Computed values

With DFT-HSE06, we obtain for C on O's site next to N on O's site in alpha-Al2O3 in R-3c (charge +2, spin 1/2, about C1 symmetry, nucleus: N with 1 C at 1.41 Å and 4 Al at 1.92 to 2.25 Å, part of the defect, 1.41 Å from the atom with the most spin) an isotropic ¹⁴N hfcc of 1.70 MHz, a ¹⁴N dipolar HFCC A_dip (A∥ = A_iso + 2A_dip) of 7.75 MHz, a ¹⁴N NQCC of 2.76 MHz, a ηQ of 0.60, a Voronoi atomic spin population ρ of 0.139 electrons and a site-projected net spin of s character (PAW sphere) of 0.002 electrons. With LAK with a full core hole on r²SCAN geometries, we obtain for an O atom (neighbours Ga at 1.90 Å (which has 4 O), Ga at 1.99 Å (4 O), In at 2.19 Å (5 O), In at 2.54 Å (5 O); 2.11 Å from the defect) at an O vacancy (charge +2; the missing O was bonded to 3 In; nearest metals In at 2.3 Å, In at 2.4 Å, In at 2.7 Å, Ga at 3.0 Å and Zn at 3.1 Å) in amorphous indium gallium zinc oxide with an atomic ratio of In:Ga:Zn = 4:2:3 (1 eV line broadening, absolute energy scale set by the measured peak of ZnO) (remark: such values missed their lab check; a learned potential made the glass; includes a lasting rearrangement of the glass) an O K-edge absorption onset at a cross section of 0.25 Mb of 531.80 eV, a normalized first moment of the O K-edge XAS spectrum over 528–548 eV of 538.60 eV, a X-ray absorption peak energy Ep (O K edge, 1st of 4 peaks) of 533.2 eV, an O K-edge photoabsorption peak location (no. 2 of 4) of 535.4 eV, an O K-edge XAS peak energy E_peak (3rd of 4) of 538.2 eV and a photon energy of the 4th of 4 absorption maxima at the oxygen K edge of 546.3 eV. With PBE0-D3(BJ)//ωB97X-D3(BJ), we obtain for gaseous Ir(allyl)(CO)2 (name: (allyl)dicarbonyliridium) (remark: not checked against measurements) a vertical ionisation energy (VIE) of 8.13 eV, an adiabatic ionisation potential (AIP) of 8.04 eV, an E(neutral) − E(anion) with both at the neutral equilibrium geometry of 0.39 eV, an adiabatic electron affinity of 0.70 eV and an E(neutral) − E(anion) at the anion's equilibrium geometry of 0.94 eV. With DFT-r2SCAN, we obtain for a Zn atom (bonded to 4 O; 3.49 Å from the defect) at an O vacancy holding two H (charge 0; as two H on metals; the missing O was bonded to 1 In and 3 Zn; nearest metals Zn at 1.8 Å, In at 2.1 Å, Zn at 2.1 Å, Zn at 2.6 Å and Zn at 3.5 Å) in amorphous indium gallium zinc oxide with an atomic ratio of In:Ga:Zn = 1:1:2 (remark: such values missed their lab check; a learned potential made the glass) a ⁶⁷Zn quadrupole coupling constant (C_Q) of -14.3 MHz and an asymmetry parameter η of the electric field gradient tensor of 0.62. With rev-vdW-DF2, we obtain for the formation of CH3CH2O* and H* from CH3CH2OH* on the Ru(0001) slab with EtCp preadsorbed at a surface density of 1.9 nm⁻² (in-plane cell area 1.59 nm²) (remark: this method missed its lab check on clean surfaces' barriers; it binds differently on the clean surface; the clean surface's cell may differ in width) an ETS(covered) − ETS(clean), both relative to the gas phase of 0.06 eV. Calculations on an isolated pair of neutral V and Zr atoms (lowest electronic state found, spin-unrestricted) with scalar-relativistic CCSD(T) (remark: less sure, as one determinant describes the pair poorly; unlike r2SCAN's) yield a net unpaired electron count at an internuclear distance of 1.5 Å of 3. With PBE0-D3(BJ), we obtain for the gas-phase reaction [B(OH)3]2 → 2 B(OH)3 (remark: not checked against measurements; the dimer is a loose pair) a ΔH_diss(298 K) of 42.3 kJ mol⁻¹ and an entropy change of the reaction at 298 K and 1 bar of 144 J/(mol K). Calculations on the splitting of surface-bound CH2OH into surface-bound CH2 and OH on the nitrogen-terminated (10-11) face of the epsilon phase of TaN with optB88-vdW//rev-vdW-DF2 (remark: not checked against measurements) yield a reaction energy for separately adsorbed reactants and products of -2.16 eV. Calculations on ZrO2:Al,Si (P21/c monoclinic), Al on 6.25% and Si on 3.12% of cation sites, compensating vacancies on 1.56% of O sites (cell and ions relaxed to zero stress, single Zr29Al2SiO63 SQS cell) with r²SCAN+rVV10 (remark: the monoclinic phase is strongly distorted) yield a CN_eff(O) of 3.1 and an average length of bonds to O of 2.082 Å. With LAK on r²SCAN geometries, we obtain for a Ga atom (neighbours O at 1.81, 1.88, 1.89 and 1.93 Å; nearest metal Ga at 3.01 Å; 4.31 Å from the defect) at an O vacancy (charge +1; the missing O was bonded to 3 Ga; nearest metals Ga at 1.7 Å, Ga at 1.9 Å, Ga at 2.5 Å, Ga at 3.0 Å and Ga at 3.5 Å) in amorphous-phase Ga2O3 (remark: a learned potential made the glass; this form is never the stable one in HSE06) a spin-up minus spin-down s-electron count in the atomic PAW sphere of 0.003 electrons, a np↑ − np↓ within the atomic PAW sphere of 0.005 electrons and a local d spin magnetization in the PAW sphere of 0.001 electrons. With DFT-r2SCAN, we obtain for Al_ad on fcc Al(311) (bulk-truncated surface) (remark: this method missed its lab check; a lower path may exist; no saddle was resolved above the path's highest minimum; the saddle point is unconfirmed) a hopping barrier across [0-11] of 0.83 eV and an activation energy Q for diffusion across the [0-11] direction, including formation and migration of 1.03 eV. With DFT-r2SCAN, we obtain for Ga on Sn's site in rutile SnO2 in P42/mnm (charge -1, atom: O with 1 Ga at 2.01 Å and 2 Sn at 2.03 to 2.05 Å, 2.0 Å from the defect) a net Bader charge on O in the ground state of -1.29 e and an O Bader charge variation ΔQ with respect to the perfect lattice of 0.00 e. With DFT (LDA), we obtain for Al-substituted Pbca ZrO2 (antipolar orthorhombic), Al/(all cations) = 6.25%, compensating O vacancy site fraction = 1.56% (epitaxially strained to the (001) plane of the polar phase at 0% biaxial strain, in its own lowest-energy orientation, single Zr30Al2O63 SQS) (remark: not checked against measurements) an energy referenced to the polar Pca21 film of 6.1 meV per formula unit. With DFT-r2SCAN, we obtain for amorphous InGaZnO4 containing an O_i defect (peroxo site (q = 0 geometry), O(1)–Ga 1.95/2.16 Å, O(2)–Zn 1.99 Å, O(2)–Ga 2.03 Å, EF = E_CBM, vs. ½O2) (remark: a learned potential made the glass; not checked against measurements, and a related check on crystals missed; a single hole may be bound too weakly; one site in one model; includes a lasting rearrangement of the glass) a formation energy at charge -1 of 0.40 eV. Calculations on an isolated Br⁰–I⁰ atom pair (lowest state found, head-on (180° c.m. scattering), c.m. energies) with scalar-relativistic CCSD(T) (remark: not checked against measurements) yield a distance of closest approach at 1 eV of 2.005 Å, a distance of closest approach at 3 eV of 1.913 Å, a distance of closest approach at 10 eV of 1.735 Å, a distance of closest approach at 30 eV of 1.507 Å, a distance of closest approach at 100 eV of 1.209 Å and a distance of closest approach at 300 eV of 0.937 Å. With optB88-vdW//r²SCAN+rVV10, we obtain for the reaction [C4H9O3P]H* + RuO4 → [C4H9O3P]ORuO2(OH)* at a full inhibitor layer of butylphosphonic acid (bound by BuPO3H2 → PC4H10O3* + ½ H2; 5.4 per nm²) on bare copper(111) (A = 1.48 nm² per cell) (remark: not checked against measurements) a transition-state energy relative to the separated reactants of 0.57 eV and a ΔE_rxn (separated reactants → adsorbed products) of -1.28 eV. With rev-vdW-DF2, we obtain for an adlayer of NiCp on Ni/Si-terminated NiSi(111) (in-plane cell area 1.54 nm²) a work function at a coverage of 2.6 per nm² of 4.06 eV, a mean Bader partial charge summed over each adsorbate, at 2.6 adsorbates per square nanometer of -0.33 e, a work function at a coverage of 3.2 per nm² of 3.91 eV, a mean Bader partial charge summed over each adsorbate, at 3.2 adsorbates per square nanometer of -0.42 e, a work function at a coverage of 3.9 per nm² of 3.85 eV and a mean Bader partial charge summed over each adsorbate, at 3.9 adsorbates per square nanometer of -0.42 e. Calculations on aqueous C10H12N2O8⁴⁻ (singlet; ligand, in any protonation state: ethylenediaminetetraacetate) with ωB97M-V/SMD//B3LYP-D4 with no outer waters yield a HOMO eigenvalue of -7.867 eV, an orbital energy of the possibly diffuse LUMO of 1.064 eV, a continuum solvation energy of -2376.1 kJ mol⁻¹ and a μ (center-of-mass origin) of 9.21 D. Calculations on Fe(i) in wurtzite aluminium nitride in P6_3mc (defect charge +2, concentration 1e20 cm⁻³, carrier-phonon scattering not included) with r²SCAN + T-matrix and Boltzmann transport (remark: this method missed its lab check on dopants that give free carriers; the defect's scattering is probably a little low) yield a 300 K lattice thermal conductivity k⊥c of 176 W m-1 K-1 and a κph(300 K) along c of 162 W m-1 K-1. With HSE06 on r²SCAN+rVV10 geometries, we obtain for Co-substituted Pbca HfO2 (antipolar orthorhombic), Co/(all cations) = 3.12%, compensating O vacancy site fraction = 1.56% (cell and ions relaxed to zero stress, single Hf31CoO63 SQS cell) (remark: not checked against measurements) a total energy difference with respect to the polar Pca2_1 polymorph of -10.4 meV per formula unit. With transition-state theory on ωB97M-V//r²SCAN+rVV10, we obtain for the reaction O-[C4H12NSi]* + Mo(NtBu)2(NMe2)2 → O-Mo(NtBu)2(NMe2)* + [C4H12NSi]NMe2 (Mo(NtBu)2(NMe2)2 = bis(tert-butylimido)bis(dimethylamido)molybdenum) at a full inhibitor layer of bis(dimethylamino)dimethylsilane (bound by SiMe2(NMe2)2 + H* → SiC4H12N* + C2H7N; 2.1 per nm²), less one molecule per cell, on a-SiO2 with an OH site density of 4.1 sites/nm² (1.45 nm² supercell, gas pressure 10 Pa) (remark: not checked against measurements; one patch of a glass that a learned potential made; the reference layer relaxed to a lower form; the slab has a lower form; with estimated vibrations) a log10 of the net rate per site in s⁻¹ at 150 °C, ignoring competing reactions of -14.9, a log10 of the net rate per site in s⁻¹ at 250 °C, ignoring competing reactions of -13.6 and a log10 of the net rate per site in s⁻¹ at 350 °C, ignoring competing reactions of -12.7. Calculations on Mo(110) with adsorbed CHCHC(O)CHCHC with rev-vdW-DF2 (remark: this method missed its lab check) yield a reaction energy to form it from the gases CH4, H2O and H2 of 3.75 eV. Calculations on the aqueous transformation of the reactants H2O2 and In(OH)2(OGa(OH)2(H2O))(H2O) into the products Ga(OH)2(OOH)(H2O) and In(OH)3(H2O) (1 M undissociated species in pure water, implicit solvent only) with r²SCAN-D4/SMD//B3LYP-D4 (remark: checked against only a few measurements) yield a free energy of reaction ΔGr (T = 25 °C) of 47.7 kJ mol⁻¹. Calculations on a Ga atom (bonded to 4 O at 1.83 to 1.89 Å) in In-Ga-O in the amorphous phase (In:Ga at. ratio 1:1) (sample 3, generated by quenching, no defect introduced) with r²SCAN with semicore states (remark: such values missed their lab check; a learned potential made the glass) yield a nuclear quadrupole coupling constant C_Q of ⁷¹Ga of 20.7 MHz. Calculations on the gas-phase dissociative ionization e⁻ + IrCp → Ir⁺ + Cp + 2 e⁻ with ωB97M-V//ωB97X-D3(BJ) (remark: not checked against measurements; includes a large, rough spin-orbit shift; a ground state's spin is unsure) yield a thermochemical threshold Eth(0 K) of 11.77 eV. Calculations on Rh(Si) in β-trisilicon tetranitride (N↑ − N↓ equivalent to 3 μB at q = -2 and 2 μB at q = -3, higher-lying local minimum at q = -3) with r²SCAN + one-dimensional multiphonon theory with HSE06 coupling (remark: a lower electronic state was found; one charge is never the lowest (negative U); one vibration describes it poorly; the repulsion is overstated; such values missed their lab check badly, and real capture can be far faster) yield an electron capture cross section by direct multiphonon emission at 300 K for the defect in charge state -2 of 1.4e-20 cm². Calculations on the reaction CH4* → CH3* + H* on Rh(111) precovered with 6.0 CH3 per nm² (1.01 nm² cell) with rev-vdW-DF2 (remark: this method missed its lab check on clean surfaces' barriers; the search may have missed a lower arrangement of the layer) yield an activation barrier relative to the adsorbed reactant of 0.80 eV, a reverse activation energy relative to the separately adsorbed products of 0.62 eV, a TS energy vs. gas-phase reactant of 0.64 eV and an ETS(covered) − ETS(clean), both relative to the gas phase of 0.16 eV. Calculations on the reaction Si-O + NH3 → Si-NH2 + H-O of one molecule with one Si-O bond in hydrogen-free a-SiOC containing 9 at.% carbon (Si42C10O64 cell) (3-bond average, typical sites) with r²SCAN+rVV10 (remark: barely checked against measurements; the glass is a bond-switching model; probably about 0.2 eV too low, to judge by coupled cluster on molecules; at some sites the attacked bond doesn't fully break) yield a transition-state energy relative to the gas-phase molecule and pristine glass of 1.52 eV. Calculations on removal of a neutral CO fragment from MnI(CO)4⁺ in vacuum to leave MnI(CO)3⁺ with ωB97M-V//ωB97X-D3(BJ) (remark: not checked against measurements; far from the other functionals; a ground state's spin is unsure) yield a dissociation energy D_0 of 0.38 eV. With rev-vdW-DF2, we obtain for the bond scission of adsorbed Ta(CH3)Cl that gives TaCl* and CH3* on the Al-terminated (110) surface of Al3Ta (remark: this method missed its lab check; the saddle has no imaginary mode on a rigid slab) an activation barrier relative to the adsorbed reactant of 0.78 eV. With r²SCAN+rVV10, we obtain for a free-standing (111) film of 5 cation layers cut from monoclinic (P21/c) ZrO2 (with 1 × (O replaced by 2 F) on each face per 49 Å² cell) (remark: not checked against measurements) an expansion (+) or contraction (−) of the 1–2 cation layer spacing relative to bulk (numbering starts at the outermost layer, both faces averaged) of 0.1 % and an expansion (+) or contraction (−) of the 2–3 cation layer spacing relative to bulk (numbering starts at the outermost layer, both faces averaged) of 0.0 %. With DFT-r2SCAN, we obtain for W on Ti's site next to a vacancy of Ti in anatase TiO2 in I41/amd (in the lowest form on its migration path) (remark: not checked against measurements) a lowest principal value of the elastic dipole tensor for q = -2, EF = E_VBM (positive = expansive) of -2.0 eV, an elastic dipole tensor, middle principal component, q = -2, EF at VBM, positive if the defect expands the lattice of 9.1 eV and a largest eigenvalue of the defect force-dipole tensor at charge -2, with the Fermi level at the valence band edge (positive when the defect expands the lattice) of 13.0 eV.